Calculated properties

compound, space group, case, functional, remark, result, experimental value
ordered InSe₀.₅S₀.₅, "P3m1, No. 156", "two-dimensional (2D) nanosheet, layer count 1", PBEsol+D3(BJ), -, theoretical E_gap 1.63 eV, -
WP2, C2/m, "(100) surface, 3.7 Å film", DFT-r2SCAN, doubtful: it includes the strain energy of another functional's geometry, surface energy σ 1.58 J/m², -
B2 LuAu, Pm-3m, "Zr substituting for Lu, 12.5% Zr", WC, -, density of electronic states g(E) within roughly 0.4 eV on either side of the Fermi level 0.699 states/eV per atom, -
AlGa3As4, Cm, "(010) surface, 7.9 Å film", HSE06@PBE, -, theoretical smallest direct gap 2.325 eV, "Ga0.75Al0.25As (alloy, F-43m): band gap 1.81 eV (film, 300 K, direct, reflectivity)"
Se₃S, "Im3̄m, No. 229", -, MACE-MPA-0 (machine-learned potential), -, volume per atom 22.0 A^3/atom, -
wurtzite GaAs, -, "point defect Zn_Ga, 1 of 24 replaced", DFT (LDA), -, theoretical electronic gap between occupied and empty levels 0.000 eV; theoretical widest gap in the density of states around E_F 0.438 eV, GaAs (phase not stated): band gap 1.43 eV (low-temperature grown)
VFeB₂, "Amm2, No. 38", -, DFT-PBE, -, formation energy per atom -0.58 eV per atom, -
InGaSb2, P3m1, -, DFT-PBE, -, volume per atom 33.2 A^3/atom, -
Pb4HfZr3S12, Pm, -, DFT-PBE, doubtful: it includes the strain energy of another functional's geometry, formation energy per atom -1.12 eV per atom, -
Cu₂Ag₃Al, "P2/m, No. 10", -, DFT-r2SCAN, -, density of electronic states g(E) within roughly 0.4 eV on either side of the Fermi level 0.278 states/eV per atom, -
(010) BiSbSeTe₂ surface, "Cm, No. 8", 8.5-Å-thick slab, WC, -, CBM depth below vacuum 3.95 eV, -
(100) Cd₃SSe₂ surface, "Imm2, No. 44", 8.6-Å-thick slab, DFT-PBE, -, surface energy σ 0.28 J/m², -
(110) zincblende SiC surface, -, H-terminated 7.7 Å slab, HSE06@PBE, -, CBM depth below vacuum 2.69 eV, -
(001) AgAl surface, "I4₁/amd, No. 141", 12.5-Å-thick slab, RPBE, doubtful, density of electronic states g(E) within roughly 0.2 eV on either side of the Fermi level 0.449 states/eV per atom, -
Cd4SSeTe2, Cm, "(010) surface, 8.8 Å film", DFT-PBE, -, CBM depth below vacuum 4.02 eV, -
(110) SrZn₂Ag surface, "P4/mmm, No. 123", 12.1-Å-thick slab, DFT-PBEsol, -, density of electronic states g(E) within roughly 0.2 eV on either side of the Fermi level 0.497 states/eV per atom, -
hexagonal CdTe, -, "point defect As_Te, 1 of 18 replaced", DFT-PBE, -, ΔE_sub 1.46 eV, -
MoSiC₂, "P6₃mc, No. 186", -, PET-OMAD-S (machine-learned potential), without LO-TO splitting, highest Γ-point phonon frequency 782 cm^-1, -
Sb₂SSeTe, "R3m, No. 160", "neutral point defect Se_S, relative to the pure elements, supercell of 35 atoms", DFT (LDA), -, defect formation enthalpy ΔH_f 0.23 eV, -
(112̄0) CuZnSe₂ surface, "R3m, No. 160", 7.8-Å-thick slab, DFT-PBEsol, -, work function Φ 5.57 eV, -
ordered Sn₀.₅Si₀.₅SSe, "Pm, No. 6", "two-dimensional (2D) nanosheet, layer count 2", PBE+D3(BJ), -, energy of cleavage 0.36 J/m², -
TiNbCuAl₅, "P4/mmm, No. 123", -, LAK, -, density of electronic states g(E) within roughly 0.4 eV on either side of the Fermi level 0.641 states/eV per atom, -
WMoGe2Si2, C2/m, "(100) surface, 12.1 Å film", DFT-PBE, -, density of electronic states g(E) within roughly 0.2 eV on either side of the Fermi level 0.609 states/eV per atom, -
(101̄0) Hf₂ZrCN₂ surface, "P3̄m1, No. 164", 11.3-Å-thick slab, DFT-PBE, -, surface energy σ 2.69 J/m², -